3C-SiC (F-43m) with Zn on 3.12% of the C sites (1.5×10²¹ cm⁻³), periodic array of neutral dopants, at the undoped r2SCAN lattice, no spin-orbit coupling
functional: HSE06 on r2SCAN geometries
remark: not checked against measurements; the valence band edge is ill-defined
theoretical first moment of the minority-spin Zn p-derived in-gap band, measured from the VBM: 1.86 eV
theoretical bottom of the minority-spin Zn p level in the gap above the valence band edge: 1.86 eV
theoretical top of the minority-spin Zn p level in the gap above the valence band edge: 1.86 eV
percent occupancy of the minority-spin Zn p level in the forbidden gap: 100 %
share on Zn of the minority-spin Zn p level in the gap: 27 %

alpha-Al2O3 in R-3c, F on O's site next to N on O's site, charge +1, spin 1/2, about C1 symmetry, nucleus: O with 4 Al at 1.87 to 1.97 Å, 2.65 Å from the atom with the most spin
functional: DFT-HSE06
p contribution to the site's PAW-sphere spin magnetisation: 0.016 electrons

uncharged aqueous species [Ru(NO₃)₂(OH)(H₂O)₃], octahedral, doublet, ligand bound by 2 O; ligand, in any protonation state: nitrate
functional: ωB97M-V/SMD//B3LYP-D4 with no outer waters
q_IAO(Ru): 1.32 e
mean IAO partial charge per coordinated NO₃: -0.70 e
IAO charge per coordinated H2O (avg.): 0.18 e
q_IAO(OH ligand): -0.46 e
highest IAO charge on any H atom: 0.449 e
N_α − N_β on Ru: 0.84

AlH(CH₃)₂I on η2-CuAl(001) with mixed Al/Cu termination (cell axes ordered b < c < a)
functional: r2SCAN+rVV10//rev-vdW-DF2
remark: the same calculation in rev-vdW-DF2 missed its lab check
E_f (vs. Al(s), CH₄(g), HI(g), H₂(g)): -1.69 eV

gaseous W(OH)Cl4F
functional: ωB97X-D3(BJ)
permanent electric dipole moment (μ): 3.12 D

(001)-oriented polar orthorhombic Hf₀.₅Zr₀.₅O₂ (space group Pca2_1) between short-circuited titanium-terminated TiN(111) electrodes, 8 cation planes thick, ordered alloy, rock-salt TiN strained to fit the film, abrupt single-domain model, polarization counted from cubic fluorite, with Hf in place of all the outermost cations at its top interface, polarized toward the top interface
functional: LDA on r2SCAN+rVV10 geometries
remark: the same calculation in HSE06 missed its lab check
Schottky barrier for electrons Φ_Bn (P away from the contact): 0.72 eV
electron barrier height for polarization directed toward the interface: 0.85 eV
p-type Schottky barrier with polarisation pointing away from the interface: 3.29 eV
p-type SBH (polarization into the interface): 3.16 eV

Pt(111) with 0.25 ML of adsorbed Cl
functional: RPBE
remark: the clean slab's structure differs between functionals; the added element's arrangement is assumed
workfunction: 5.47 eV

reaction Ru(dmbd)(CO)3* + O* → Ru(CH3C(CH)C(CH2)CH3)(CO)3* + OH* on Ru(10-15) precovered with 5.9 O per nm², 1.69 nm² cell, dmbd: 2,3-dimethylbutadiene
functional: RPBE//rev-vdW-DF2
remark: the layer rearranges into a higher form than its reference, and a lower one may exist; the search may have missed a lower arrangement of the layer; only an estimate, as no saddle converged
activation energy relative to the separately adsorbed reactants: 2.20 eV

a-InGaZnO (In:Ga:Zn = 5:1:3), O atom (bonded to 4 In at 2.11 to 2.21 Å), quenched sample no. 5, free of defects
functional: r2SCAN with semicore states
remark: such values missed their lab check; a learned potential made the glass
¹⁷O quadrupolar coupling constant C_Q: 2.26 MHz

bilayer of α-In2Se3-type Ga2Te3 (fourfold side down) sliding from AbBcA BcCaB to AbBcA CaAbC stacking, stacking sequence read from the bottom up, capital letters denote anions
functional: DFT (LDA)
remark: not checked against measurements; a layer's own planes slip at some shifts, so it may keep its form only by symmetry
lattice constant (fixed at the monolayer value): 4.038 Å

a-InGaZnO (In:Ga:Zn = 1:1:4), Zn atom (bonded to 4 O; to 5 O without the defect; 2.68 Å from the defect) at interstitial H (charge -1; as H on metal; nearest metals Zn at 1.6 Å, Zn at 1.8 Å, Zn at 2.7 Å, Zn at 3.0 Å and Ga at 3.1 Å)
functional: HSE06 on r2SCAN geometries
remark: such values missed their lab check; a learned potential made the glass; usually not the lowest form at this charge
electric quadrupole interaction constant C_Q(⁶⁷Zn): -23.9 MHz

Ni(iPr-amd)2 adsorbed on Al/Ni-terminated NiAl(110) precovered with 2.4 CH3 per nm², 1.64 nm² cell, iPr-amd: N,N'-diisopropylacetamidinate
functional: RPBE//rev-vdW-DF2
remark: the same calculation in rev-vdW-DF2 missed its lab check on clean surfaces; it binds differently on the clean surface
E_ads − E_ads(clean surface), positive if weaker: 0.14 eV

gas-phase conversion of InH(CH₃)₂ to InH₂(CH₃) via protonolysis by H₂ with release of CH₄
functional: transition-state theory with Eckart tunneling on CCSD(T)//ωB97X-D3(BJ)
remark: the same calculation in ωB97M-V missed its lab check on rates; its basis overbinds saddles with such heavy atoms, so the barrier is probably too low
log₁₀[k_∞(100 °C)/(cm³ molec⁻¹ s⁻¹)]: -31.5
log₁₀[k_∞(200 °C)/(cm³ molec⁻¹ s⁻¹)]: -27.6
log₁₀[k_∞(300 °C)/(cm³ molec⁻¹ s⁻¹)]: -24.9
log₁₀[k_∞(400 °C)/(cm³ molec⁻¹ s⁻¹)]: -23.0

Si(111), with one Cl on each top Si atom, surface Cl atom (bonded to C of the adsorbate; 0.8 Å above the adsorbate-free surface's top heavy atom) beside reacted CF2 (turned into CClF2 (with Cl from the slab, on Si)), coverage 0.87 per nm²
functional: HSE06 ΔSCF on r2SCAN+rVV10 geometries
remark: other products may be lower
binding energy E_b of the chlorine 2p3/2 level with respect to the vacuum level of the surface without adsorbates (calibrated to one measured line): 205.13 eV

a-InGaZnO (In:Ga:Zn = 5:1:6), Zn atom (bonded to 4 O; 3.58 Å from the defect) at an O vacancy (charge +2; the missing O was bonded to 2 In and 2 Zn; nearest metals Zn at 2.1 Å, In at 2.2 Å, In at 2.6 Å, Zn at 2.8 Å and Zn at 3.1 Å)
functional: HSE06 on r2SCAN geometries
remark: such values missed their lab check; a learned potential made the glass
electric quadrupole interaction constant C_Q(⁶⁷Zn): 17.0 MHz

reaction 6 Al(C2H5)3(g) + 1/2 [ScBr3]2(g) → Al3Sc(s) + 3 Al(C2H5)2Br(g) + 6 C2H4(g) + 6 C2H6(g)
functional: CCSD(T) with measured sublimation enthalpies and rev-vdW-DF2's formation energy of the solid
enthalpy change of the reaction at 298 K: 0.33 eV

MgZnO₂ in space group Pmc2₁ with 3.12% In substitution on the Zn sublattice, 6.6×10²⁰ cm⁻³, ordered alloy, neutral dopants in a periodic supercell, undoped r2SCAN lattice parameters, without SOC
functional: TASK on r2SCAN geometries
remark: not checked against measurements
free-electron density normalized to the dopant density (n/N_dop): 1

H₂F₃⁻-mediated Si–O bond scission in the SiO₂ model cluster Si(OSiH₃)₃-OSiH₃ in water, microsolvated by 3 extra waters, 1 mol/L etchant, associative route
functional: ωB97M-V/C-PCM//B3LYP-D4
remark: this method missed its lab check
ΔG of the reactant complex vs. separated reactants (25 °C): 42.8 kJ/mol
free energy of the Si–F bond-forming transition state TS1 relative to the isolated reactants at 25 °C: 60.5 kJ/mol
G(first intermediate, adduct) − G(separated reactants) at 25 °C: 45.8 kJ/mol
ΔG‡(TS2, H transfer) measured from the separated reactants at 25 °C: 63.9 kJ/mol
relative Gibbs energy of the adduct INT2 (25 °C, separated reactants as zero): 58.7 kJ/mol
Gibbs energy ΔG of the Si–O bond-breaking transition state TS3 at 25 °C referenced to infinitely separated reactants: 59.1 kJ/mol

the reaction AlH(CH3)2* → AlH(CH3)* + CH3* on Al-terminated θ-CuAl2(001) precovered with 9.6 Cl per nm², 1.46 nm² cell
functional: harmonic transition-state theory on rev-vdW-DF2
remark: this method missed its lab check on clean surfaces' barriers; the surface itself rearranges; the layer rearranges into a higher form than its reference, and a lower one may exist; the layer has a lower arrangement that the search missed; the barrier may be too high, as the path starts above the reactants' lowest state; may include a further rebuilding of the surface
log10 of the forward rate coefficient in s⁻¹ at 200 °C: 0.3
log10 of the forward rate coefficient in s⁻¹ at 300 °C: 2.2
log10 of the forward rate coefficient in s⁻¹ at 400 °C: 3.5

Zn on Hf's site near the interface of amorphous HfO2 on amorphous InGa3Zn2O8, 1.7 Å into the amorphous HfO2 from interface 1, at a site bonded to 6 O
functional: DFT-HSE06
remark: one site in one model; involves a charge at which the stack's own anions bond to each other; not converged with the cell's size; this method missed its lab check
(0/-2) charge transition level above the VBM of amorphous InGa₃Zn₂O₈: 2.15 eV
E_c − E(0/-2), amorphous InGa₃Zn₂O₈: 0.71 eV
(0/-2) charge transition level above the VBM of amorphous HfO₂: 1.60 eV
E_c − E(0/-2), amorphous HfO₂: 3.95 eV

the gas-phase dissociative electron attachment e⁻ + W(CO)5(py) → W(CO)5⁻ + pyridine, py: pyridine
functional: B2GP-PLYP-D3(BJ)//ωB97X-D3(BJ)
remark: not checked against measurements
thermodynamic threshold energy at 0 K: -0.31 eV

rhombohedral BaTiO₃, barium-site gadolinium, Δμ_i = 0 for all elements, relative to the elemental phases
functional: rev-vdW-DF2 with HSE06 band edges
remark: the guest's 4f shell is frozen; not checked against measurements
midgap formation energy: -1.31 eV
lowest-formation-energy charge state at midgap: 1 e

3C-SiC in F4̄3m, cubic, carbon-site chromium, charge state +2, 2 unpaired electrons, off-site Cr resembling a vacancy-interstitial pair
functional: DFT-PBEsol
remark: from a small supercell, whose images affect the defect strongly
chromium–silicon separation for the 7th closest Si in the combined coordination environment of Cr and its unrelaxed site: 3.63 Å

unsupported (1̄11) nanosheet comprising 6 cationic layers of m-ZrO₂ (P21/c), bare slab, 1 Sr_Zr + 1 V_O per 44 Å² cell, Sr in the 2nd cation layer
functional: PBEsol on r2SCAN+rVV10 geometries
remark: not checked against measurements; includes a move of the O vacancy to the surface
dopant formation energy with rock-salt SrO as source and monoclinic ZrO₂ as sink: 0.634 eV per Sr
change in the vacuum level difference across the slab relative to the undoped slab (surface closer to the dopants minus surface farther away): -0.58 eV

Hf-site W near the a-HfO₂/a-SiO₂ interface, d = 0.3 Å from interface 2 into a-HfO₂, local coordination 7 × O
functional: DFT-HSE06
remark: one site in one model; this method missed its lab check
isotropic W-183 hyperfine coupling constant of the atom with the largest spin density, charge state -1: -168.2 MHz

aqueous cleavage of the Zn-O bond of Zn(OH)(H2O)2-OZn(OH)(H2O)2 (a cluster model of an oxide of In, Ga, Zn or Sn, such as IGZO or ITO) by two HF, 3 more waters included explicitly, 1 mol dm⁻³ etchant with its components already associated, metal first takes up the new ligand
functional: LC-ωPBE-D3(BJ)/SMD//B3LYP-D4
remark: this method missed its lab check; the change with temperature is unreliable; the metal has fewer neighbors than in many solids, so may react far more easily than its film; the metal may hold too few waters; ωB97M-V's barriers on metals are below measured ones; forms with a further bridge, which can be much lower, were left out
per-bond log10 TST rate (rate in s⁻¹) for 1 M preassociated etchant at T = 80 °C: 6.5

monolayer MoS2, etch step O3(g) → O (on 1 S) + O2 (near the surface, with no covalent bond to it) (O3 breaking its O-O bond), 1.40 nm² cell
functional: r2SCAN+rVV10
remark: its electronic state is in doubt
zero-point energy correction to the reaction energy, from separated reactants to product: 0.04 eV

α-cristobalite SiO₂(101) slab bearing 4.9 single silanols (≡Si-OH) per square nanometer of surface, band of the bend of OH bonded to Si (mixed with the Si-O stretch of OH bonded to Si; the 3rd highest in wavenumber of 3 such; 2 modes per cell) at the reacting site after the step O-H* + Si(nPr)(OMe)3 → O-Si(OMe)3* + C3H8, 1.6 nm² per periodic cell
functional: rev-vdW-DF2
remark: not checked against measurements; the product may have lower forms
absolute IR intensity A per cell (E-field perpendicular to the surface): 100 km/mol

a-InGaZnO (In:Ga:Zn = 2:1:2), O atom (bonded to 2 In and 1 Zn; 2.92 Å from the defect) at an O vacancy holding two H (charge 0; as two H on metals; the missing O was bonded to 1 In, 1 Ga and 1 Zn; nearest metals Ga at 1.7 Å, Zn at 2.1 Å, In at 2.2 Å, Zn at 3.4 Å and Ga at 3.5 Å)
functional: DFT-r2SCAN
remark: not checked against measurements; a learned potential made the glass; with the core hole its sign may differ
initial-state contribution to the O 1s binding energy shift from the average over O atoms in the defect-free film: 0.34 eV
change in the atom's initial-state O 1s binding energy on introducing the defect: 0.22 eV

clean InN(10-10), reaction GeH4(g) → GeH3* + H* (dissociative adsorption; GeH3 goes to the N atom and H to the In atom) at two top atoms that face each other across a trough (bare In and bare N), 1.61 nm² cell
functional: r2SCAN+rVV10
R(Ge-N) in the transition-state geometry, new bond: 2.26 Å
R(H-In) in the transition-state geometry, new bond: 1.98 Å
R(Ge-H) in the transition-state geometry, bond broken: 1.67 Å
lower bound on the imaginary mode frequency at the first-order saddle point: 94 cm-1

anatase (TiO₂), oxygen-site fluorine complexed with oxygen-site nitrogen, charge state +1, total spin 1/2, point group approx. Cs
functional: DFT-HSE06
remark: this charge is never the stable one
total fluorine spin population: 0.00 electrons
total nitrogen spin population: 0.86 electrons
total oxygen spin population: 0.18 electrons
total titanium spin population: -0.04 electrons

(011̄2) GaF₃ at the fivefold site, ligand transfer F* + Hhfac → hfac* + HF, which hands hfac to a top Ga atom (originally bonded to 5 F), 2.01 nm² slab cell
functional: transition-state theory on r2SCAN+rVV10
remark: this method missed its lab check on barriers; a lower path may exist
log10 of the unimolecular rate constant in s⁻¹ at 150 °C, adsorbed state to transition state: -6.2
log10 of the unimolecular rate constant in s⁻¹ at 250 °C, adsorbed state to transition state: -2.5
log10 of the unimolecular rate constant in s⁻¹ at 350 °C, adsorbed state to transition state: 0.0